DFT results

## 4H-germanium carbide
DFT (r2SCAN) results
lowest optical phonon at the zone centre (negative if imaginary): 122.6 cm⁻¹

## InB3Sb4 [R3m, no. 160]
DFT (LDA) results
lowest optical phonon at the zone centre (negative if imaginary): 13.73 cm⁻¹

## BePbAs2 [R3m]
PET-MAD-S 1.6 (machine-learned potential) results
lowest optical phonon at the zone centre (negative if imaginary): 49.36 cm⁻¹

## GeHf5N8 [Pm, no. 6]
PET-MAD-S 1.6 (machine-learned potential) results
lowest optical phonon at the zone centre (negative if imaginary): 58.29 cm⁻¹

## CsCl-type MgPd [Pm-3m], +3% uniaxial strain along [001], other dimensions held
EAM (force field) results
lowest optical phonon at the zone centre (negative if imaginary): 259.9 cm⁻¹

## CoPd2Ni [Cm]
SevenNet-l3i5 (machine-learned potential) results
lowest optical phonon at the zone centre (negative if imaginary): 93.95 cm⁻¹

## ordered SnZr0.5Ti0.5O3 [Fm-3m, no. 225]
MACE-MPA-0 (machine-learned potential) results
lowest optical phonon at the zone centre (negative if imaginary): -208.0 cm⁻¹

## KTlI2 [P-3m1, no. 164]
RPBE results
lowest optical phonon at the zone centre (negative if imaginary): 20.38 cm⁻¹

## BaPd2PGe [P4mm, no. 99]
DFT (PBEsol) results
lowest optical phonon at the zone centre (negative if imaginary): 94.01 cm⁻¹

## Zr2Rh [I4/mcm], -0.75% biaxial strain in the (001) plane
DFT (PBEsol) results
lowest optical phonon at the zone centre (negative if imaginary): 94.13 cm⁻¹

## cuprite (copper(I) oxide), (111) biaxial strain, ε_∥ = +2.4%, ε_⊥ = 0
SevenNet-0+D3(BJ) (machine-learned potential) results
lowest optical phonon at the zone centre (negative if imaginary): -31.26 cm⁻¹

## cadmium chloride (CdCl2) [R-3m, no. 166], (0001) biaxial strain, ε_∥ = +1.5%, ε_⊥ = 0
DFT (LDA) results
lowest optical phonon at the zone centre (negative if imaginary): 134.5 cm⁻¹

## ordered Cd0.5Hg0.5S0.75Se0.25 [P3m1, no. 156], biaxial ε_∥ = -2%, (10-10) plane
DFT (PBE) results
lowest optical phonon at the zone centre (negative if imaginary): 21.48 cm⁻¹

## ordered InP0.5Sb0.5 [P-4m2, no. 115], in the unit cell of In2PAs
DFT (PBE) results
lowest optical phonon at the zone centre (negative if imaginary): 28.30 cm⁻¹

## ordered Ga0.8Al0.2As [I-4m2, no. 119]
GFN1-xTB (tight binding) results
lowest optical phonon at the zone centre (negative if imaginary): 48.74 cm⁻¹

## silica (SiO2) [P6222, no. 180], biaxial ε_∥ = -1.5%, (10-10) plane
non-SCC DFTB (tight binding) results
lowest optical phonon at the zone centre (negative if imaginary): -85.19 cm⁻¹

## titanium monosulfide (TiS) [P-6m2, no. 187], uniaxial [0001] strain of +1%
PET-OMAD-S (machine-learned potential) results
lowest optical phonon at the zone centre (negative if imaginary): 352.7 cm⁻¹

## ordered Sn0.5Ge0.5O2 [P21/c, no. 14], biaxial ε_∥ = -1.6%, (001) plane
rigid-ion Morse (force field) results
lowest optical phonon at the zone centre (negative if imaginary): 87.00 cm⁻¹

## CaPbTi2O6 [Pmm2, no. 25]
SevenNet-0 (machine-learned potential) results
remark: doubtful: it relaxed to a cell whose proportions differ from the given one's by over 8%
lowest optical phonon at the zone centre (negative if imaginary): 76.32 cm⁻¹

## tetragonal rutile tin dioxide, uniaxial [001] strain of +2%
rigid-ion Morse (force field) results
lowest optical phonon at the zone centre (negative if imaginary): 170.6 cm⁻¹

## Ge2Ga2Se5 [P-3m1]
DFT (LDA) results
lowest optical phonon at the zone centre (negative if imaginary): -57.28 cm⁻¹

## Sc2Mn2N3Cl3 [P-6m2, no. 187]
PET-OMat-S (machine-learned potential) results
lowest optical phonon at the zone centre (negative if imaginary): -32.01 cm⁻¹

## GaAl3B2N6 [P3m1]
PET-MAD-S 1.6 (machine-learned potential) results
lowest optical phonon at the zone centre (negative if imaginary): 106.6 cm⁻¹

## W3Ti2Si4 [C2/m, no. 12]
MACE-MPA-0 (machine-learned potential) results
lowest optical phonon at the zone centre (negative if imaginary): 74.43 cm⁻¹